First-principles data

crystal & symmetry & theory & result \\
\hline
LiAm(CO3)2 & C2/c & r2SCAN & electron DOS mass m$_{de}$ 8.5 m_e; effective density of states in the conduction band at room temperature 6.2e+20 cm^-3; energy separation to the next conduction band of the same spin 0.00 eV; spin splitting between the conduction band edges 2.60 eV; hole mass 14 m_e; density-of-states mass m$_d$* for holes 9.1 m_e \\
K$_3$Sr$_2$IrO$_6$ & C2/m & r2SCAN & electron DOS mass m$_{de}$ 12 m_e; effective density of states in the conduction band at room temperature 1e+21 cm^-3; energy separation to the next conduction band of the same spin 0.02 eV; hole mass 18 m_e; density-of-states mass m$_d$* for holes 18 m_e; effective density of states in the valence band at room temperature 1.8e+21 cm^-3 \\
NaAg$_2$Be$_2$F$_7$ & R32 & r2SCAN & electron DOS mass m$_{de}$ 0.82 m_e; effective density of states in the conduction band at room temperature 1.9e+19 cm^-3; hole mass 23 m_e; density-of-states mass m$_d$* for holes 23 m_e; effective density of states in the valence band at room temperature 2.8e+21 cm^-3; energy separation between the two highest valence bands 0.00 eV \\
CsRbCN$_2$ & Cm & r2SCAN & electron DOS mass m$_{de}$ 0.59 m_e; effective density of states in the conduction band at room temperature 1.1e+19 cm^-3; E$_{CB2}$ − E$_{CB1}$ 0.44 eV; hole mass 2.2 m_e; density-of-states mass m$_d$* for holes 3.8 m_e; effective density of states in the valence band at room temperature 1.9e+20 cm^-3 \\
Cr5Al & Cmmm & r2SCAN & electron DOS mass m$_{de}$ 1.1 m_e; effective density of states in the conduction band at room temperature 2.8e+19 cm^-3; energy separation to the next conduction band of the same spin 0.03 eV; hole mass 0.38 m_e; density-of-states mass m$_d$* for holes 0.69 m_e; effective density of states in the valence band at room temperature 1.4e+19 cm^-3 \\
CsRb$_3$Cr$_2$O$_8$ & P$\bar{3}$m1 & r2SCAN & electron DOS mass m$_{de}$ 8.7 m_e; effective density of states in the conduction band at room temperature 6.5e+20 cm^-3; E$_{CB2}$ − E$_{CB1}$ 0.04 eV; hole mass 8.0 m_e; density-of-states mass m$_d$* for holes 10 m_e; effective density of states in the valence band at room temperature 8.4e+20 cm^-3 \\
BaLaCdTaO6 & Cm & r2SCAN & electron DOS mass m$_{de}$ 3.9 m_e; effective density of states in the conduction band at room temperature 2e+20 cm^-3; E$_{CB2}$ − E$_{CB1}$ 0.12 eV; hole mass 1.3 m_e; density-of-states mass m$_d$* for holes 2.5 m_e; effective density of states in the valence band at room temperature 9.8e+19 cm^-3 \\
Ba$_2$TiTaO$_6$ & Immm & r2SCAN+U & electron DOS mass m$_{de}$ 1.3 m_e; effective density of states in the conduction band at room temperature 3.6e+19 cm^-3; energy separation to the next conduction band of the same spin 0.05 eV; hole mass 3.3 m_e; density-of-states mass m$_d$* for holes 4.7 m_e; effective density of states in the valence band at room temperature 2.5e+20 cm^-3 \\
KInZrF6 & P-31c & r2SCAN & electron DOS mass m$_{de}$ 1.1 m_e; effective density of states in the conduction band at room temperature 3.1e+19 cm^-3; E$_{CB2}$ − E$_{CB1}$ 1.13 eV; hole mass 2.0 m_e; density-of-states mass m$_d$* for holes 2.1 m_e; effective density of states in the valence band at room temperature 7.7e+19 cm^-3 \\
RbBiNiCl$_6$ & P312 & r2SCAN+U+rVV10 & electron DOS mass m$_{de}$ 12 m_e; effective density of states in the conduction band at room temperature 9.8e+20 cm^-3; energy separation to the next conduction band of the same spin 0.03 eV; spin splitting between the conduction band edges 1.02 eV; hole mass 20 m_e; density-of-states mass m$_d$* for holes 15 m_e \\
C$_{11}$H$_{12}$O$_7$S & P2$_1$/m & r2SCAN+rVV10 & electron DOS mass m$_{de}$ 2.9 m_e; effective density of states in the conduction band at room temperature 1.2e+20 cm^-3; E$_{CB2}$ − E$_{CB1}$ 0.37 eV; hole mass 41 m_e; density-of-states mass m$_d$* for holes 21 m_e; effective density of states in the valence band at room temperature 2.4e+21 cm^-3 \\
Mg$_2$AtBr$_3$ & P$\bar{3}$m1 & r2SCAN+rVV10 & electron DOS mass m$_{de}$ 0.26 m_e; effective density of states in the conduction band at room temperature 3.4e+18 cm^-3; E$_{CB2}$ − E$_{CB1}$ 0.66 eV; hole mass 1.5 m_e; density-of-states mass m$_d$* for holes 6.2 m_e; effective density of states in the valence band at room temperature 3.9e+20 cm^-3 \\
Li$_3$Sc$_3$TiS$_8$ & R$\bar{3}$m & r2SCAN & electron DOS mass m$_{de}$ 1.7 m_e; effective density of states in the conduction band at room temperature 5.8e+19 cm^-3; E$_{CB2}$ − E$_{CB1}$ 0.01 eV; hole mass 0.64 m_e; density-of-states mass m$_d$* for holes 1.7 m_e; effective density of states in the valence band at room temperature 5.4e+19 cm^-3 \\
C16H12CdCl2N4O2 & C2/c & r2SCAN+rVV10 & electron DOS mass m$_{de}$ 6.4 m_e; effective density of states in the conduction band at room temperature 4.1e+20 cm^-3; E$_{CB2}$ − E$_{CB1}$ 0.00 eV; hole mass 21 m_e; density-of-states mass m$_d$* for holes 16 m_e; effective density of states in the valence band at room temperature 1.6e+21 cm^-3 \\
hexagonal lithium phosphide & P6$_3$/mmc & r2SCAN & electron DOS mass m$_{de}$ 0.51 m_e; effective density of states in the conduction band at room temperature 9e+18 cm^-3; E$_{CB2}$ − E$_{CB1}$ 4.28 eV; hole mass 1.1 m_e; density-of-states mass m$_d$* for holes 2.0 m_e; effective density of states in the valence band at room temperature 7.1e+19 cm^-3 \\
Rb$_2$Be$_3$S$_4$ & Ibam & r2SCAN & electron DOS mass m$_{de}$ 0.48 m_e; effective density of states in the conduction band at room temperature 8.5e+18 cm^-3; E$_{CB2}$ − E$_{CB1}$ 0.68 eV; hole mass 1.9 m_e; density-of-states mass m$_d$* for holes 3.5 m_e; effective density of states in the valence band at room temperature 1.6e+20 cm^-3 \\
Na8GeSi6O18 & R-3m & r2SCAN & electron DOS mass m$_{de}$ 0.48 m_e; effective density of states in the conduction band at room temperature 8.4e+18 cm^-3; E$_{CB2}$ − E$_{CB1}$ 1.19 eV; hole mass 9.6 m_e; density-of-states mass m$_d$* for holes 18 m_e; effective density of states in the valence band at room temperature 1.9e+21 cm^-3 \\
AgMo$_3$O$_4$(PO$_4$)$_3$ & P$\bar{1}$ & r2SCAN+U & electron DOS mass m$_{de}$ 8.9 m_e; effective density of states in the conduction band at room temperature 6.6e+20 cm^-3; energy separation to the next conduction band of the same spin 0.00 eV; hole mass 49 m_e; density-of-states mass m$_d$* for holes 13 m_e; effective density of states in the valence band at room temperature 1.2e+21 cm^-3 \\
Sr$_2$SiS$_4$ & Ama2 & r2SCAN+rVV10 & electron DOS mass m$_{de}$ 3.0 m_e; effective density of states in the conduction band at room temperature 1.3e+20 cm^-3; E$_{CB2}$ − E$_{CB1}$ 0.00 eV; hole mass 1.8 m_e; density-of-states mass m$_d$* for holes 1.8 m_e; effective density of states in the valence band at room temperature 5.9e+19 cm^-3 \\
Ag$_3$(AsF$_6$)I$_2$ & C2/m & r2SCAN+rVV10 & electron DOS mass m$_{de}$ 0.39 m_e; effective density of states in the conduction band at room temperature 6.2e+18 cm^-3; E$_{CB2}$ − E$_{CB1}$ 1.87 eV; hole mass 0.80 m_e; density-of-states mass m$_d$* for holes 1.3 m_e; effective density of states in the valence band at room temperature 3.6e+19 cm^-3 \\
Pr2O3 & Ia-3 & r2SCAN & electron DOS mass m$_{de}$ 0.56 m_e; effective density of states in the conduction band at room temperature 1e+19 cm^-3; E$_{CB2}$ − E$_{CB1}$ 0.42 eV; hole mass 7.3 m_e; density-of-states mass m$_d$* for holes 16 m_e; effective density of states in the valence band at room temperature 1.6e+21 cm^-3 \\
Cu$_3$AuS$_2$ & P1 & r2SCAN & electron DOS mass m$_{de}$ 0.77 m_e; effective density of states in the conduction band at room temperature 1.7e+19 cm^-3; E$_{CB2}$ − E$_{CB1}$ 0.55 eV; hole mass 0.57 m_e; density-of-states mass m$_d$* for holes 0.71 m_e; effective density of states in the valence band at room temperature 1.5e+19 cm^-3 \\
C$_{12}$H$_{38}$CuN$_{16}$O$_{12}$ & P$\bar{1}$ & r2SCAN+rVV10 & electron DOS mass m$_{de}$ 13 m_e; effective density of states in the conduction band at room temperature 1.2e+21 cm^-3; energy separation to the next conduction band of the same spin 0.72 eV; spin splitting between the conduction band edges 0.68 eV; density-of-states mass m$_d$* for holes 9.6 m_e; effective density of states in the valence band at room temperature 7.5e+20 cm^-3 \\
LiGdPo$_2$ & R$\bar{3}$m & r2SCAN+rVV10 & electron DOS mass m$_{de}$ 0.76 m_e; effective density of states in the conduction band at room temperature 1.7e+19 cm^-3; energy separation to the next conduction band of the same spin 0.33 eV; hole mass 0.52 m_e; density-of-states mass m$_d$* for holes 1.2 m_e; effective density of states in the valence band at room temperature 3.2e+19 cm^-3 \\